Calculated properties

| compound | symmetry | system | method | remark | result |
|---|---|---|---|---|---|
| neutral Sc atom interacting with a neutral Bi atom in vacuum | - | lowest electronic state found, relative to the separate atoms | scalar-relativistic PBE0 | not checked against measurements | interaction energy at a separation of 0.3 Å 9833.4 eV; interaction energy at a separation of 0.35 Å 6603.2 eV; interaction energy at a separation of 0.4 Å 4542.3 eV; interaction energy at a separation of 0.45 Å 3221.6 eV; interaction energy at a separation of 0.5 Å 2355.7 eV; interaction energy at a separation of 0.6 Å 1329.3 eV |
| Cl-passivated Si(110) | - | reaction GeH4(g) + Cl* → GeH3* + HCl(g) (exchange with a surface group; the two bonds swap partners) at a surface Si atom, 1.25 nm² cell | rev-vdW-DF2//r²SCAN+rVV10 | not checked against measurements; includes a rearrangement after desorption; includes the strain of a crowded layer | desorption energy of the volatile product -2.24 eV |
| film of HfO2 on SiO2-covered Si(001) | - | Si atom (bonded to 3 O at 1.62 to 1.67 Å and 1 Si at 2.39 Å; 1.3 Å from the defect's centre; 2.5 Å into the amorphous SiO2 from the Si/SiO2 interface at the channel's lower face) at an O vacancy (charge 0; 2.2 Å into the amorphous SiO2 from the Si/SiO2 interface at the channel's lower face) in a stack | r²SCAN ΔSCF on HSE06 geometries | atoms' shifts narrowly missed their lab check; one small model of the interface; the frozen core made Si's shifts 12% too large in test molecules | Si 2p core-level shift relative to the same atom in the defect-free structure -0.75 eV |
| amorphous-phase Ga2O3 | - | defect-free | r²SCAN with semicore states | such values missed their lab check; a learned potential made the glass | ¹⁷O NMR quadrupolar coupling C_Q (mean absolute value, averaged over 4 melt-quench models) 5.09 MHz; mean absolute ¹⁷O quadrupolar coupling constant C_Q (minimum of 4 quenched samples) 5.00 MHz; mean ¹⁷O QCC magnitude (C_Q, highest of 4 quenched configurations) 5.20 MHz; scatter (1σ) of the mean size of the quadrupole coupling C_Q of ¹⁷O (over 4 quenched samples) 0.09 MHz; mean size of the quadrupole coupling C_Q of ⁷¹Ga (mean over 4 quenched samples) 17.8 MHz; mean size of the quadrupole coupling C_Q of ⁷¹Ga (lowest of 4 quenched samples) 17.4 MHz |
| amorphous In-Zn-O with In:Zn = 1:3 | - | O atom (neighbours In at 2.04 Å (which has 4 O), Zn at 2.13 Å (5 O), Zn at 2.14 Å (5 O), Zn at 2.15 Å (4 O); 2.78 Å from the defect) at an O vacancy holding one H (charge +1; as H on metal; the missing O was bonded to 1 In and 3 Zn; nearest metals In at 1.9 Å, Zn at 2.0 Å, Zn at 2.0 Å, Zn at 2.3 Å and Zn at 3.4 Å) | r²SCAN ΔSCF | not checked against measurements; a learned potential made the glass; includes a lasting rearrangement of the glass; without the cell's charged background, about 0.2 eV higher per unit of positive charge | XPS chemical shift ΔEb of the O 1s level relative to its mean in the defect-free film 0.14 eV |
| tungsten | Im-3m, cubic | in shear on (001) along [100], other stresses relaxed | PBEsol | - | Cauchy shear stress τ under 21% shear deformation 28.3 GPa; Cauchy shear stress τ under 22.5% shear deformation 29.1 GPa; Cauchy shear stress τ under 23.5% shear deformation 29.3 GPa; Cauchy shear stress τ under 24% shear deformation 28.9 GPa; Cauchy shear stress τ under 24.5% shear deformation 28.0 GPa; Cauchy shear stress τ under 28% shear deformation 11.8 GPa |
| monoclinic HfO2(-111) hydroxylated to 2.3 bridged and 2.3 terminal OH groups/nm² | - | surface O atom (bonded to Hf, and to Hf of the adsorbate; 0.3 Å above the adsorbate-free surface's top heavy atom) beside the adsorbed product of the step O-H* + O-Hf(NMe2)3* → (O)2Hf(NMe2)2* + HNMe2 (earlier: Hf(NMe2)4 binds at O-H and loses NMe2 as HNMe2), coverage 0.76 per nm² | r²SCAN+rVV10 | the product may have lower forms | d(O–Hf) 2.01 angstrom; O(surface)-Hf(adsorbate) bond distance 1.92 angstrom |
| 3-cation-layer free-standing (0001) slab of hexagonal wurtzite GaN (P63mc) | - | 2×2 cell, with 1 × (N³⁻ added on the positive face and N³⁻ taken off on the negative face) per 35 Å² cell | r²SCAN+rVV10 | not checked against measurements | average Bader charge on the cations of cation plane 1, counting from the surface with positive polarization charge 1.54 e; average Bader charge on the cations of cation plane 2, counting from the surface with positive polarization charge 1.61 e; average Bader charge on the cations of cation plane 3, counting from the surface with positive polarization charge 1.47 e |
| gas-phase dissociative electron attachment e⁻ + BMe2(CH2tBu) → BMe(CH2tBu) + CH3⁻ | - | - | PBE0-D3(BJ)//ωB97X-D3(BJ) | not checked against measurements | minimum energy thermochemically required for the reaction at 0 K 4.23 eV |
| Si(001)-(2×1):H surface, apart from the reacting sites | - | reaction Ga(CH3)3(g) → Ga(CH3)2* + CH3* (dissociative adsorption; Ga(CH3)2 goes to the Ge atom and CH3 to the Si atom) at the two atoms of one dimer (bare Si and bare Ge), 2.36 nm² cell | RPBE//r²SCAN+rVV10 | not checked against measurements | adsorption energy of the reactant before it reacts (negative values mean binding) 0.22 eV; reaction energy from separated reactants to product -1.80 eV |
| InGaZnO4 (amorphous, quench rate = 270 K/ps) | - | In atom (with a share of the trapped electrons; neighbours O at 2.11, 2.18 and 2.23 Å; nearest metal In at 2.80 Å; 3.6 Å from the defect) at interstitial H (charge -1; as a hydroxyl; nearest metals Ga at 2.3 Å, Ga at 2.8 Å, In at 3.3 Å, In at 3.3 Å and In at 3.6 Å) | HSE06 on r²SCAN geometries | such values missed their lab check, which had only other elements; a learned potential made the glass; metals trap two of the electrons, and in HSE06 such forms are almost never as stable as charge +1 | ¹¹⁵In NQCC (C_Q) -316 MHz; EFG asymmetry parameter η 0.26 |
| S_Se in free-standing monolayer InSe | - | - | HSE06 | not checked against measurements | formation energy when neutral (from α-S and solid Se) 0.00 eV |
| O at an interstitial site in amorphous In-Ga oxide (In:Ga = 1:2 at. ratio) | - | at a site where it rests at charge 0 as a peroxide ion, with O bonded to Ga at 1.83 Å, In at 2.26 Å, and O bonded to In at 2.14 Å, In at 2.45 Å | HSE06 | a learned potential made the glass; not checked against measurements, and a related check on crystals missed; a single hole may be bound too weakly; one site in one model; includes a lasting rearrangement of the glass | trap depth Ec − Et (-/0) 0.86 eV; trap depth Ec − Et (2-/-) 1.52 eV; trap level Et − Ev (-/0) 1.95 eV; trap level Et − Ev (2-/-) 1.29 eV |
| amorphous MoO3 surface bearing 4.1 OH groups per square nanometer, a model of the native oxide on Mo metal | - | reaction C6H6N* + H* → aniline at a full inhibitor layer of aniline (bound by aniline + OH* → C6H6N* + H2O; 2.7 per nm²), 1.46 nm² cell | r²SCAN+rVV10 | this method missed its lab check on layers' densities and losses; from a constrained structure, not a true saddle; one patch of a glass that a learned potential made | activation energy Ea 0.69 eV |
| amorphous In-Ga-Zn-O (In:Ga:Zn = 3:1:2) | - | O atom (of a hydroxyl; neighbours Ga at 1.89 Å (which has 4 O), In at 2.13 Å (5 O); H at 0.977 Å; 0.98 Å from the defect) at interstitial H (charge -1; as a hydroxyl; nearest metals Ga at 2.4 Å, In at 2.6 Å, In at 2.7 Å, Zn at 3.3 Å and In at 3.6 Å) | LAK on r²SCAN geometries | such values missed their lab check; a learned potential made the glass; it may ionize in a larger cell; metals trap two of the electrons, and in HSE06 such forms are almost never as stable as charge +1 | ¹⁷O C_Q 7.52 MHz; EFG asymmetry parameter η 0.78 |
| Mg2Ga5 | I4/mmm | r2SCAN structure | r2SCAN | - | ballistic conductance per unit area across the (001) plane 0.288 ×10¹⁵ S/m²; ballistic conductance per unit area across the (100) plane 0.428 ×10¹⁵ S/m²; ballistic conductance per unit area across the (110) plane 0.418 ×10¹⁵ S/m²; ballistic conductance per unit area across the (101) plane 0.354 ×10¹⁵ S/m²; ballistic conductance per unit area across the (111) plane 0.376 ×10¹⁵ S/m² |
| Al adatom on freestanding monolayer 1T-HfS2 | - | - | rev-vdW-DF2 | such values missed their lab check | trap level Et − Ev (+/2+) 0.07 eV; trap depth Ec − Et (+/2+) 1.15 eV; position of the +2/+1 defect transition level relative to E_vac -6.45 eV |
| the gas-phase dissociative ionization e⁻ + TiF2(NH2) → TiF2 + NH2⁺ + 2 e⁻ | - | - | CCSD(T)//ωB97X-D3(BJ) | not checked against measurements | minimum energy thermochemically required for the reaction at 0 K 15.38 eV |
| O vacancy with 2 added H atoms near the amorphous Al2O3/amorphous InGaZnO4 interface | - | 1.2 Å into the amorphous Al2O3 from interface 1 | HISS | one site in one model; includes a wider rearrangement of the stack; a lower structure may be missing; the passivant doesn't stay bonded at the defect; an unsure charge correction; not checked against measurements | E_reaction (passivation, H2 reservoir) at EF = E_midgap of amorphous InGaZnO4, negative for exothermic -2.98 eV |
| GdScO3 with the perovskite structure | - | (001) film at +3% biaxial strain, space group Cc | r²SCAN+rVV10 | not checked against measurements | effective coordination number of Sc 5.9; largest Sc displacement magnitude u_max from ideal positions 0.23 angstrom; largest O displacement magnitude u_max from ideal positions 0.66 angstrom |
| polar orthorhombic (Pca21) HfO2 with Nb on 6.25% of the cation sites and N on 3.12% of the anion sites | - | stress-free, one quasi-random Hf30Nb2O62N2 cell, uniform polarization reversal through the tetragonal structure | r²SCAN+rVV10 | this method missed its lab check; the tetragonal structure is distorted; real films switch at far lower fields | intrinsic switching field from the maximum slope of the energy path, forward 17.1 MV/cm; backward-switching intrinsic Ec, from the steepest gradient of the energy–polarization path 19.8 MV/cm |
| gas-phase dissociation MoCl4(NCMe)⁻ → MoCl3(NCMe) + Cl⁻ | - | NCMe: acetonitrile | ωB97M-V//ωB97X-D3(BJ) | not checked against measurements | dissociation energy at 0 K 2.34 eV |
| lanthanum interstitial in amorphous InGaZnO4 | - | Fermi level at mid-gap | PBEsol on r²SCAN geometries | not checked against measurements; a learned potential made the glass | q of the most stable charge state 3 e |
| clean Ru(0001) surface | - | reaction SiH2(NEt2)2 → C8H21N2Si* + H* (by C-H scission; SiH2(NEt2)2 = bis(diethylamino)silane) at a full inhibitor layer of (dimethylamino)trimethylsilane (bound by SiMe3(NMe2) → SiC5H14N* + ½ H2; 1.9 per nm²), 1.57 nm² cell | r²SCAN+rVV10 | an unconfirmed saddle; the inhibitors move aside, over an unknown barrier | interatomic distance between the reacting carbon and hydrogen atoms at the transition state 1.54 angstrom; interatomic distance between the reacting hydrogen and ruthenium atoms at the transition state 1.70 angstrom; interatomic distance between the reacting carbon and ruthenium atoms at the transition state 2.30 angstrom |